{"formula": "monoclinic β polymorph of Ga2O3 (C2/m) with Ga-site Y doping (site fraction 4.17%, dopant density 1.6×10²¹/cm³)", "case": "neutral dopant in a periodic supercell, site coordinated by 6 O, undoped r2SCAN lattice parameters, Cs site symmetry, without SOC", "xc": "LAK on r2SCAN geometries", "remark": "the same calculation in HSE06 missed its lab check", "computed change in the band gap on doping (between the host-like band edges) [eV]": 0.170}
{"formula": "crystalline germanium (Fd-3m) with 6.8×10²⁰ cm⁻³ of arsenic impurities occupying 1.56% of the lattice sites", "case": "periodic dopants in charge state q = 0, undoped lattice parameters from r2SCAN, w/o SOC, CB edge taken as Ec(L)", "xc": "r2SCAN", "remark": "the same calculation in HSE06 missed its lab check; the band edge that is followed isn't the host's outermost in this method", "computed change in the band gap on doping (between the host-like band edges) [eV]": -0.022}